crystal & space group & system & functional & remark & result \\
\hline
monoclinic Pd$_5$V$_2$(100) surface & C2/c, no. 15 & 12.1 Å slab & r²SCAN & - & net magnetization 0.6 μ_B/atom \\
monoclinic TiTa$_3$C$_3$Si & Cm, no. 8 & neutral Ti$_{Ta}$ center (site 3 of 3), 24-atom supercell, referenced to the pure elements & OFR2 & doubtful: it includes the strain energy of another functional's geometry & defect formation enthalpy ΔH$_f$ -0.6 eV \\
RhCo4 & P-6m2 & Zn substituting for Co (site 4 of 5), 12.5% Zn & PBEsol & - & density of states within about 0.4 eV of the Fermi energy 1.034 states/eV per atom; degree of spin polarisation around E$_F$ -24.75 %; M$_{tot}$ per cell 12.27 Bohr magnetons; highest spin moment of any atom 1.862 Bohr magnetons \\
monoclinic SbVS$_4$ & C2/m, no. 12 & - & HSE03 & - & density of states within about 0.2 eV of the Fermi energy 0.118 states/eV per atom; degree of spin polarisation around E$_F$ 40.76 %; highest spin moment of any atom 1.756 Bohr magnetons \\
monoclinic BiGaSr$_4$(110) surface & C2/c, no. 15 & 15.1 Å slab & r²SCAN & - & calculated energy band gap 0.0 eV \\
Y4GeBiTe2 & P2/m & - & r²SCAN & - & ΔH$_f$ -1.4 eV atom⁻¹ \\
triclinic In$_2$Rb$_4$S$_5$ & P$\bar{1}$, no. 2 & Zn$_{In}$ center (site 2 of 2), site fraction 1/8 & PBEsol & - & M$_{tot}$ per cell 0.999 Bohr magnetons; highest spin moment of any atom 0.193 Bohr magnetons \\
trigonal BiRhBaO$_6$(11$\bar{2}$0) surface & P312, no. 149 & 10.8 Å slab & r²SCAN & - & net magnetization 0.1 μ_B/atom \\
rhombohedral KNCO(11$\bar{2}$0) surface & R3m, no. 160 & 8.3 Å slab & HSE06 & - & E$_{vac}$ − E$_{VBM}$ 6.6 eV \\
Ti4Al3 & Cmmm & Si substituting for Al, 1 in 12 & PBEsol & - & substitutional energy -0.7 eV \\
GaMn$_3$ & - & (10$\bar{1}$0) thin film, slab thickness of about 9 Å & PBEsol+DMFT & not the ground state & largest local d moment surviving at long times in the paramagnet 2.617 Bohr magnetons; largest instantaneous d-shell magnetic moment 3.079 Bohr magnetons \\
orthorhombic BiMoO$_4$ & Pnc2, no. 30 & - & r²SCAN & doubtful: differences from other cells or methods may come from unequal k-meshes, smearings or other settings & highest spin moment of any atom 0.549 Bohr magnetons \\
monoclinic tantalum tetratelluride (TaTe$_4$) & C2/c, no. 15 & Co$_{Ta}$ center, site fraction 1/6 & LDA & doubtful: the moment doesn't fit the electron count, so bands are partly filled on this k-mesh & M$_{tot}$ per cell 2.855 Bohr magnetons; highest spin moment of any atom 1.665 Bohr magnetons \\
orthorhombic Al$_6$Ni$_4$CoRh & Pmm2, no. 25 & neutral Co$_{Al}$ center (next to 6 Al, 2 Co, 4 Ni and 2 Rh), 24-site supercell & r²SCAN+rVV10 & doubtful & M$_{tot}$ per cell 5.229 Bohr magnetons \\
monoclinic GaYI$_4$ & C2/m, no. 12 & nanosheet, 3L & LDA & - & hole effective mass m$_h$* harmonically averaged over directions 0.402 m_e \\
tetragonal Zn$_2$NbTi & P4/mmm, no. 123 & neutral N$_{i}$ center, 32-site supercell & r²SCAN & - & density of states within about 0.4 eV of the Fermi energy 0.586 states/eV per atom \\
blue gold (In$_2$Au) & - & Mg$_{Au}$ center, site fraction 1/8 & MS-PBEl & doubtful: it includes the strain energy of another functional's geometry & substitutional energy 1.3 eV \\
rhombohedral Sn$_6$Cu$_5$Co(11$\bar{2}$0) surface & R$\bar{3}$, no. 148 & 7.0 Å slab & LDA & doubtful: it includes the strain energy of another functional's geometry & surface energy γ 1.1 J m⁻² \\
rhombohedral Cr$_3$Hf$_4$C$_2$N$_5$ & R3m, no. 160 & Zr$_{Hf}$ center (site 3 of 4), 25% Zr-doped & LDA & - & density of states within about 0.4 eV of the Fermi energy 0.418 states/eV per atom; degree of spin polarisation around E$_F$ 23.02 %; M$_{tot}$ per cell 5.397 Bohr magnetons; highest spin moment of any atom 2.014 Bohr magnetons \\
BiNbO4 & Cmc21 & - & SevenNet-0 (machine-learned potential) & - & lowest optical-branch frequency at the BZ center (negative for an imaginary mode) -83.62 1/cm \\
tetragonal Cu$_5$Pd$_4$(110) surface & I4/mmm, no. 139 & 5.7 Å slab & BEEF-vdW & doubtful & density of states within about 0.2 eV of the Fermi energy 0.481 states/eV per atom \\
tetragonal Pt$_4$Sr$_2$GeSb$_3$ & P$\bar{4}$m2, no. 115 & - & SevenNet-l3i5 (machine-learned potential) & - & V/N 23 Å^3/atom \\
NbFe3Ga2 & P-3m1 & - & PBEsol & - & density of states within about 0.4 eV of the Fermi energy 0.730 states/eV per atom; degree of spin polarisation around E$_F$ -32.21 %; isotropic shear modulus μ (Hill approximation) 106.2 GPa; aggregate Young's modulus Y (VRH) 274.3 GPa; second-order elastic constant C$_{11}$ 373.0 GPa; second-order elastic constant C$_{12}$ 152.5 GPa \\
HgZnSSe & Cm & N substituting for S (next to 1 Hg and 3 Zn), 1 in 9 & PET-OMat-S (machine-learned potential) & - & substitutional energy 3.0 eV \\